First-principles data

1. rhombohedral LaCuO3 (lanthanum copper oxide) in R-3c, (10-11) surface, half a plane of LaO termination above O, from the bulk band edges: r2SCAN electron affinity 4.62 eV
2. CrB-type ZrAl, (021) surface, Al termination above Zr: r2SCAN tensile surface stress averaged over directions 2.1 N/m
3. W2NiB2 in Immm, (011) surface, ending in WB over WB: r2SCAN work function 4.21 eV
4. monoclinic Zn2TeSe in Cm, H_i, in the growth that favours it most: r²SCAN+rVV10 with HSE06 band edges formation energy with Fermi level in mid gap 2.28 eV
5. monoclinic hafnium oxide, (S_O–V_O) defect complex: PBE0 (remark: S_O–v_O(+8) is lower with its parts further apart; S_O–v_O(+8) has rearranged away from the named sites; S_O–v_O(+8) may not be converged; the host may rearrange around S_O–v_O(+8); the host may rearrange around S_O(+6); S_O(+6) may not be converged; a level of S_O–v_O may be missing) binding energy (positive if they attract) (S_O(+6) + v_O(+2) → S_O–v_O(+8)) -1.87 eV
6. α-PdBi2, (100) surface, Bi termination above Bi and Pd: r2SCAN tensile surface stress averaged over directions 0.3 N/m
7. Cs3La(N3)6 in P-1: r2SCAN energy above hull 90 meV/atom, cohesive energy 4.35 eV/atom, density 3.29 g/cm³
8. double perovskite Sr2InNbO6 in P2_1/c, H_i, in the growth that favours it most: r²SCAN with HSE06 band edges (remark: further charges may be stable) formation energy with Fermi level in mid gap 0.79 eV
9. triclinic WO3 in P-1, S on O's site, site 2i at 0.22 0.03 1.01: HSE06 (remark: further charges may be stable) transition level above valence band (+4/+2) 2.35 eV, transition level below conduction band (+4/+2) 0.62 eV, transition level above valence band (+2/0) 2.47 eV, transition level below conduction band (+2/0) 0.50 eV
10. stannite copper cadmium tin sulfide, (110) surface, Cu2S2 termination above CdSnS2, from the bulk band edges: HSE06 ionization potential 6.20 eV
11. V0.5Mo0.5P4 in C2/c, random substitutional alloy: r2SCAN mixing energy 0.2 meV/atom, interaction parameter 0.003 eV per shared site, net spin moment 0.00 μB/atom, density 4.01 g/cm³, volume above Vegard's law -0.6 %
12. monoclinic bismuth titanate in Pc, (010) surface, O termination above 3 O: r2SCAN outer atoms move out from slab middle (O) 0.02 Å
13. orthorhombic SrEr2O4 (strontium erbium oxide) in Pnma, (100) surface, half a plane of Sr termination above O: r2SCAN (remark: 4f levels left out) filled surface states above valence top 0.23 eV, empty surface states below conduction bottom 1.45 eV, tensile surface stress averaged over directions 0.3 N/m
14. tetragonal MgCdSn2P4 (magnesium cadmium tin phosphide) in I-4, (001) surface, half a plane of P termination above CdSn and, on the other side, half a plane of P termination above MgSn: r²SCAN+rVV10 mean surface energy 0.92 J/m², filled surface states above valence top 0.47 eV, empty surface states below conduction bottom 0.29 eV, mean tensile surface stress averaged over directions 1.1 N/m
15. Ag7PS6 in P213, interstitial S: r²SCAN with HSE06 band edges (remark: further charges may be stable) unpaired electrons (charge +1) 1, unpaired electrons (charge 0) 0.00, unpaired electrons (charge -2) 0.00
16. vysotskite (palladium sulfide), V_Pd^{×}, site 2c at 0 0.5 0, Pd-rich: r2SCAN unrelaxed formation energy 2.70 eV, change of net moment 0.0 μB